DFT results

antimony-doped HfO2, monoclinic P21/c polymorph, 18.8% cation-site substitution, 4.69% of O sites vacant as compensation, stress-free, one quasi-random Hf26Sb6O61 cell | r²SCAN+rVV10 | effective coordination number of Sb: 4.0 | mean bond length of Sb: 2.088 Å | effective coordination number of Hf: 6.5 | mean bond length of Hf: 2.120 Å | effective coordination number of O: 3.2 | mean bond length of O: 2.119 Å
(Zn, Sb) co-doped rutile TiO2 with 1 Zn and 2 Sb on Ti sites in 8 formula units, lowest arrangement found, stress-free, space group Imm2 | r²SCAN+rVV10 (remark: not checked against measurements) | effective coordination number of Sb: 6 | largest displacement of Sb from its ideal site: 0.01 Å | mean bond length of Zn: 2.062 Å | shortest bond of Zn: 2.042 Å | effective coordination number of Zn: 6 | largest displacement of Zn from its ideal site: 0.01 Å
polar Pca2₁ ZrO2 containing Sb on 6.25% of cation sites together with compensating O-site vacancies on 1.56% of O sites, stress-free, one quasi-random Zr30Sb2O63 cell | r²SCAN+rVV10 | effective coordination number of Sb: 4.9 | mean bond length of Sb: 2.164 Å | effective coordination number of Zr: 6.6 | mean bond length of Zr: 2.144 Å | effective coordination number of O: 3.4 | mean bond length of O: 2.144 Å
t-phase ZrO2 (P42/nmc) with 18.8% Sb (cation-site basis) and 4.69% compensating O vacancies (O-site basis), stress-free, one quasi-random Zr26Sb6O61 cell | r²SCAN+rVV10 (remark: the tetragonal cell is distorted, and is tetragonal only on average) | effective coordination number of Sb: 3.8 | mean bond length of Sb: 2.086 Å | effective coordination number of Zr: 6.4 | mean bond length of Zr: 2.142 Å | effective coordination number of O: 3.1 | mean bond length of O: 2.137 Å